Simulation summary

1. OH⁻ attack on a GeH(GeH3)(SiH3)-SiH3 cluster representing SiGe with Ge–Si bond rupture in aqueous medium, 3 additional explicit water molecules, 1 M etchant, direct pathway without adduct formation: B3LYP-D4/C-PCM (remark: this method missed its lab check; ωB97M-V's barriers for Ge and SiGe are far above those from measured etch rates) Gibbs energy rise at 25 °C (between the two points that set ωB97M-V's barrier) 127.7 kJ/mol
2. the aqueous cleavage of the Si-O bond of Si(C2H5)(OH)2-OSiH3 (a cluster model of a low-k film or a silane's monolayer) by F⁻, 3 further explicit waters, etchant at 1 mol/L, associative path: B3LYP-D4/C-PCM (remark: this method missed its lab check) Gibbs energy rise at 25 °C (between the two points that set ωB97M-V's barrier) 83.5 kJ/mol
3. HF2⁻ attack on a Si(OH)3-OSi(OH)3 cluster representing SiO2 with Si–O bond rupture in aqueous medium, 2 additional explicit H₂O, etchant at 1 mol L⁻¹, associative reaction path: B3LYP-D4/C-PCM (remark: this method missed its lab check) Gibbs energy rise at 25 °C (between the two points that set ωB97M-V's barrier) 55.9 kJ/mol
4. water-induced Si–N bond scission in aqueous Si(CH3)(NH2)2-NHSiH3 (a molecular model of SiCN), neat H₂O, associative path, 3 added explicit H₂O: B3LYP-D4/C-PCM (remark: this method missed its lab check; ωB97M-V's Si-N barriers are far below those from measured etch rates) Gibbs energy rise at 25 °C (between the two points that set ωB97M-V's barrier) 76.6 kJ/mol
5. aqueous cleavage of the Sn-O bond of Sn(OH)3-OIn(OH)2(H2O) (a cluster model of an oxide of In, Ga, Zn or Sn, such as IGZO or ITO) by OH⁻, hydrolysis reaction, 3 additional explicit waters, etchant concentration 1 mol/L: B3LYP-D4/C-PCM (remark: this method missed its lab check; the metal has fewer neighbors than in many solids, so may react far more easily than its film; the metal may hold too few waters; ωB97M-V's barriers on metals are below measured ones; forms with a further bridge, which can be much lower, were left out) Gibbs energy rise at 25 °C (between the two points that set ωB97M-V's barrier) 41.1 kJ/mol
6. the aqueous cleavage of the Si-H bond of Si(OSiH3)(SiH3)2-H (a cluster model of silicon's native oxide) by OH⁻, 3 further explicit waters, etchant at 1 mol/L, associative path: B3LYP-D4/C-PCM (remark: this method missed its lab check; rough, as its top isn't a saddle) Gibbs energy rise at 25 °C (between the two points that set ωB97M-V's barrier) 35.9 kJ/mol
7. Si–Si bond breaking by F⁻ attack on SiH2(OH)-SiH2SiH3 in water (cluster model for Si), 3 additional explicit H₂O, etchant at 1 mol L⁻¹, associative reaction path: B3LYP-D4/C-PCM (remark: this method missed its lab check) Gibbs energy rise at 25 °C (between the two points that set ωB97M-V's barrier) 72.1 kJ/mol
8. cleavage of the Si–O bond by HF in water for the SiF3-OSi(OH)2F cluster model of SiO2, 3 additional explicit H₂O, etchant at 1 mol L⁻¹, associative reaction path: B3LYP-D4/C-PCM (remark: this method missed its lab check) Gibbs energy rise at 25 °C (between the two points that set ωB97M-V's barrier) 10.1 kJ/mol
9. the aqueous cleavage of the Si-N bond of SiH(NH2)2-NHSiH3 (a cluster model of hydrogen-rich nitride or polysilazane) by HF, 3 further explicit waters, etchant at 1 mol/L, associative path: B3LYP-D4/C-PCM (remark: this method missed its lab check; probably overstates the barrier, as another protonated group would leave first; ωB97M-V's Si-N barriers are far below those from measured etch rates) Gibbs energy rise at 25 °C (between the two points that set ωB97M-V's barrier) 59.8 kJ/mol
10. Si–Si bond cleavage in the silicon cluster model Si(SiH3)(OH)2-SiH3 by OH⁻ in the presence of N(CH3)4⁺ in aqueous solution, 3 additional explicit water molecules, 1 M preassociated etchant, associative pathway: B3LYP-D4/C-PCM (remark: this method missed its lab check) Gibbs energy rise at 25 °C (between the two points that set ωB97M-V's barrier) 70.4 kJ/mol
11. hydrolysis of the Si–C bond in Si(OH)F2-CH2SiH3 (a cluster model of SiC or SiCO) by water in aqueous solution, neat H₂O, associative path, 3 added explicit H₂O: B3LYP-D4/C-PCM (remark: this method missed its lab check) Gibbs energy rise at 25 °C (between the two points that set ωB97M-V's barrier) 171.9 kJ/mol
12. the aqueous cleavage of the Ga-O bond of Ga(OH)2(H2O)-OZn(OH)(H2O)2 (a cluster model of an oxide of In, Ga, Zn or Sn, such as IGZO or ITO) by HCl, 3 further explicit waters, etchant at 1 mol/L, its parts already together, a path on which the metal first binds the new group: B3LYP-D4/C-PCM (remark: this method missed its lab check; the metal has fewer neighbors than in many solids, so may react far more easily than its film; the metal may hold too few waters; ωB97M-V's barriers on metals are below measured ones; forms with a further bridge, which can be much lower, were left out) Gibbs energy rise at 25 °C (between the two points that set ωB97M-V's barrier) 42.3 kJ/mol
13. the aqueous cleavage of the Si-Si bond of SiH(OH)-Si on an edge of a ten-atom cage cut from silicon and capped with H, as on a (100) face (a cluster model of silicon) by OH⁻, 3 further explicit waters, etchant at 1 mol/L, associative path: B3LYP-D4/C-PCM (remark: this method missed its lab check) Gibbs energy rise at 25 °C (between the two points that set ωB97M-V's barrier) 72.4 kJ/mol
14. cleavage of the Ga–As bond by H3PO4 in water for the GaCl2(H2O)-AsH2 cluster model of GaAs, 3 additional explicit water molecules, 1 M etchant, pathway in which the metal first binds the incoming group: B3LYP-D4/C-PCM (remark: this method missed its lab check; the metal has fewer neighbors than in many solids, so may react far more easily than its film; the metal may hold too few waters; ωB97M-V's barriers on metals are below measured ones) Gibbs energy rise at 25 °C (between the two points that set ωB97M-V's barrier) 47.9 kJ/mol
15. the aqueous cleavage of the Si-H bond of Si(OSiH3)3-H (a cluster model of silicon's native oxide) by water (helped by NH3), 3 further explicit waters, etchant at 1 mol/L, associative path: B3LYP-D4/C-PCM (remark: this method missed its lab check) Gibbs energy rise at 25 °C (between the two points that set ωB97M-V's barrier) 94.9 kJ/mol
16. aqueous oxidation of the Ge-H bond of GeH(GeH3)2-H (a cluster model of germanium) by H2O2 with HCl, 3 additional explicit water molecules, 1 M preassociated etchant, single-step oxidation: B3LYP-D4/C-PCM (remark: this method missed its lab check; B3LYP-D4 and ωB97M-V disagree, so the saddle may be misplaced; ωB97M-V's barriers for Ge and SiGe are far above those from measured etch rates) Gibbs energy rise at 25 °C (between the two points that set ωB97M-V's barrier) 96.0 kJ/mol
17. oxidation of the Ge–Si linkage in the SiGe model compound Ge(SiH3)2(OH)–SiH3 with AcOOH in H2O, multistep oxidation in 1 M etchant with 3 extra explicit solvent waters: B3LYP-D4/C-PCM (remark: this method missed its lab check; the vibrations don't confirm a saddle; ωB97M-V's barriers for Ge and SiGe are far above those from measured etch rates) Gibbs energy rise at 25 °C (between the two points that set ωB97M-V's barrier) 65.1 kJ/mol
18. F⁻ attack on a Si(OSiH3)2(OH)-OSiH3 cluster representing SiO2 with Si–O bond rupture in aqueous medium, 3 additional explicit H₂O, etchant at 1 mol L⁻¹, associative reaction path: B3LYP-D4/C-PCM (remark: this method missed its lab check) Gibbs energy rise at 25 °C (between the two points that set ωB97M-V's barrier) 85.9 kJ/mol
19. aqueous cleavage of the Si-C bond of Si(OH)3-C2H5 (a cluster model of a low-k film, as made or after a plasma) by F⁻, 3 additional explicit H₂O, etchant at 1 mol L⁻¹, associative reaction path: B3LYP-D4/C-PCM (remark: this method missed its lab check) Gibbs energy rise at 25 °C (between the two points that set ωB97M-V's barrier) 195.6 kJ/mol
20. Si(OH)F2-SiH3 + HO2⁻ reaction in water (Si–Si bond oxidation, silicon cluster model), multistep oxidation in 1 M etchant with 3 extra explicit solvent waters: B3LYP-D4/C-PCM (remark: this method missed its lab check) Gibbs energy rise at 25 °C (between the two points that set ωB97M-V's barrier) 38.8 kJ/mol
21. splitting of the Si(OH)F-Si bond by F⁻ at a (100)-type edge atom of a water-solvated ten-atom silicon cage with dangling bonds saturated by hydrogen, 3 additional explicit H₂O, etchant at 1 mol L⁻¹, associative reaction path: B3LYP-D4/C-PCM (remark: this method missed its lab check) Gibbs energy rise at 25 °C (between the two points that set ωB97M-V's barrier) 15.8 kJ/mol
22. HF2⁻-induced rupture of the Si–C bond of SiF3-CH2SiH3 (a molecular model of SiC or SiCO) in aqueous media, 3 additional explicit H₂O, etchant at 1 mol L⁻¹, associative reaction path: B3LYP-D4/C-PCM (remark: this method missed its lab check) Gibbs energy rise at 25 °C (between the two points that set ωB97M-V's barrier) 129.7 kJ/mol
23. the aqueous cleavage of the Al-O bond of Al(OH)2(H2O)-OSi(OH)3 (a cluster model of a silicate of Al) by F⁻, 3 further explicit waters, etchant at 1 mol/L, a path on which the metal first binds the new group: B3LYP-D4/C-PCM (remark: this method missed its lab check; the metal has fewer neighbors than in many solids, so may react far more easily than its film; the metal may hold too few waters; ωB97M-V's barriers on metals are below measured ones; forms with a further bridge, which can be much lower, were left out) Gibbs energy rise at 25 °C (between the two points that set ωB97M-V's barrier) 68.2 kJ/mol
24. the aqueous cleavage of the Si-N bond of Si(OH)2-NH in the ring Si(OH)2NH(SiH2NH) (a cluster model of silicon nitride) by acid hydrolysis with H3O⁺, 3 further explicit waters, etchant at 1 mol/L, associative path: B3LYP-D4/C-PCM (remark: this method missed its lab check; ωB97M-V's Si-N barriers are far below those from measured etch rates) Gibbs energy rise at 25 °C (between the two points that set ωB97M-V's barrier) 3.3 kJ/mol
25. aqueous reaction Al(OH)2(H2O)-OSi(OH)3 + HF (Al–O cleavage, Al silicate cluster model), 3 additional explicit water molecules, 1 M etchant, pathway in which the metal first binds the incoming group: B3LYP-D4/C-PCM (remark: this method missed its lab check; the metal has fewer neighbors than in many solids, so may react far more easily than its film; the metal may hold too few waters; ωB97M-V's barriers on metals are below measured ones; forms with a further bridge, which can be much lower, were left out) Gibbs energy rise at 25 °C (between the two points that set ωB97M-V's barrier) 54.5 kJ/mol
26. the aqueous cleavage of the Ge-Si bond of GeH(SiH3)F-SiH3 (a cluster model of SiGe) by F⁻, 3 further explicit waters, etchant at 1 mol/L, associative path: B3LYP-D4/C-PCM (remark: this method missed its lab check; ωB97M-V's barriers for Ge and SiGe are far above those from measured etch rates) Gibbs energy rise at 25 °C (between the two points that set ωB97M-V's barrier) 161.1 kJ/mol
27. the aqueous cleavage of the Si-O bond of Si(OSiH3)3-OSiH3 (a cluster model of SiO2) by H3PO4, 3 further explicit waters, etchant at 1 mol/L, associative path: B3LYP-D4/C-PCM (remark: this method missed its lab check) Gibbs energy rise at 25 °C (between the two points that set ωB97M-V's barrier) 74.8 kJ/mol
28. the aqueous cleavage of the Si-B bond of SiH2(OH)-BH3⁻ (a cluster model of boron-doped silicon) by water, 3 further explicit waters, in pure water, direct path with no adduct: B3LYP-D4/C-PCM (remark: this method missed its lab check) Gibbs energy rise at 25 °C (between the two points that set ωB97M-V's barrier) 123.6 kJ/mol
29. aqueous cleavage of the Hf-O bond of Hf(OH)3-OZr(OH)3 (a cluster model of doped or mixed HfO2) by HF, 3 additional explicit water molecules, 1 M etchant, pathway in which the metal first binds the incoming group: B3LYP-D4/C-PCM (remark: this method missed its lab check; the metal has fewer neighbors than in many solids, so may react far more easily than its film; the metal may hold too few waters; ωB97M-V's barriers on metals are below measured ones; forms with a further bridge, which can be much lower, were left out) Gibbs energy rise at 25 °C (between the two points that set ωB97M-V's barrier) 57.6 kJ/mol
30. cleavage of the Si–Si bond in the Si cluster model Si(OH)3-SiH3 by aqueous HF2⁻, 3 additional explicit H₂O, etchant at 1 mol L⁻¹, associative reaction path: B3LYP-D4/C-PCM (remark: this method missed its lab check) Gibbs energy rise at 25 °C (between the two points that set ωB97M-V's barrier) 55.2 kJ/mol
31. Si–Si bond breaking by F⁻ attack on SiH2(OH)-Si(OH)3 in water (cluster model for Si), 3 additional explicit H₂O, etchant at 1 mol L⁻¹, associative reaction path: B3LYP-D4/C-PCM (remark: this method missed its lab check) Gibbs energy rise at 25 °C (between the two points that set ωB97M-V's barrier) 81.8 kJ/mol
32. the aqueous cleavage of the Si-N bond of Si(NH2)2F-N(SiH3)2 (a cluster model of silicon nitride) by acid hydrolysis with H3O⁺, 3 further explicit waters, etchant at 1 mol/L, associative path: B3LYP-D4/C-PCM (remark: this method missed its lab check; probably overstates the barrier, as another protonated group would leave first; ωB97M-V's Si-N barriers are far below those from measured etch rates) Gibbs energy rise at 25 °C (between the two points that set ωB97M-V's barrier) 58.1 kJ/mol